DFT (r2SCAN) predicts that a single Cr atom inserted into an amorphous SiCN:H network with 39 at.% H (defect charge +2, energetically preferred site of each cell, arithmetic mean over cells) (remark: the glass is a bond-switching model) has a net Bader charge of Cr of 1.26 e and a net spin magnetization of 4 μ_B. RPBE//r2SCAN+rVV10 gives the etch reaction LaCl3(s) + SMe2(g) → LaCl3(SMe2)(g) of bulk LaCl3 (P63/m) (remark: only r2SCAN+rVV10 has a lab check's verdict) an overall ΔE per removed atom of 0.81 eV. LAK ΔSCF on r2SCAN geometries gives an O atom (neighbours Ga at 1.94 Å (which has 5 O), In at 2.12 Å (6 O), Ga at 2.14 Å (5 O), In at 2.25 Å (5 O); 3.74 Å from the defect) at an O vacancy holding one H (charge +1; as H on metal; the missing O was bonded to 1 In and 2 Ga; nearest metals Ga at 1.8 Å, In at 2.2 Å, Ga at 2.5 Å, Ga at 3.4 Å and Ga at 3.8 Å) in a-InGaZnO (In:Ga:Zn = 2:3:1) (remark: not checked against measurements; a learned potential made the glass; without the cell's charged background, about 0.2 eV higher per unit of positive charge) an O 1s core-level shift (CLS) from the mean O binding energy in the pristine film of -0.31 eV. HSE06 on r2SCAN+rVV10 geometries gives tetragonal (P42/nmc) Hf0.5Zr0.5O2 with Tm on 12.5% of the cation sites and compensating vacancies on 3.12% of the O sites (stress-free, one quasi-random Hf14Zr14Tm4O62 cell) (remark: not checked against measurements; 4f levels left out) a calculated electronic band gap (counting any defect levels) of 5.6 eV.